Simulation summary

| compound | symmetry | functional | result |
|---|---|---|---|
| RbZnSb | No. 187 | HSE06 | crystallographic density Dx 4.391 g/cm³; mean distance to the closest neighbouring atom 3.053 Å; a-axis length 4.565 Å; c 5.710 Å; Rb-site bond length averaged over the 12 nearest neighbours 3.886 Å |
| Rh2IrAl3 | P4/mmm | r2SCAN | crystallographic density Dx 9.992 g/cm³; mean distance to the closest neighbouring atom 2.580 Å; a-axis length 2.982 Å; c 8.953 Å; Ir-site bond length averaged over the 8 nearest neighbours 2.594 Å |